At the PET-MAD-S 1.6+D3(BJ) (machine-learned potential) level, HfZr2S6 (space group P-31m) shows a formation energy of -1.90 eV per atom.

At the DFT-r2SCAN level, ZnNi6Hf (space group #187) shows a formation energy of -0.22 eV per atom.

According to DFT-HSE06, TaTi2Zr3N6 (space group #12) (remark: doubtful: it includes the strain energy of another functional's geometry) has a formation energy of -1.67 eV per atom.

According to PET-OMat-S (machine-learned potential), AlY6Te2 (space group #189) has a formation energy of -0.71 eV per atom.

At the r2SCAN+rVV10 level, V2O5 (space group #14) (remark: doubtful: it includes the strain energy of another functional's geometry) shows a formation energy of -2.41 eV per atom. In the lab, V2O5 (Pmmn) shows a formation enthalpy of -373 kcal/mol (298 K).

According to SCAN+rVV10, PoSe3 (space group #229) (remark: doubtful: it includes the strain energy of another functional's geometry) has a formation energy of 0.15 eV per atom.

At the r2SCAN-L level, Sn2Ta (space group #181) (remark: doubtful: it includes the strain energy of another functional's geometry) shows a formation energy of 0.18 eV per atom.

According to SevenNet-l3i5 (machine-learned potential), CsY2TlSe4 (space group P-6m2) has a formation energy of -1.57 eV per atom.

According to PET-OMat-S (machine-learned potential), GaFe (space group #166) has a formation energy of -0.14 eV per atom.

According to MACE-MPA-0 (machine-learned potential), Co2YSi2 (space group #139) has a formation energy of -0.83 eV per atom.

According to BEEF-vdW, Y3ScPt4Ag4 (space group Cm) (remark: doubtful: it includes the strain energy of another functional's geometry) has a formation energy of -0.78 eV per atom.

According to r2SCAN+rVV10, Ni2La3Si3 (space group #63) has a formation energy of -0.75 eV per atom.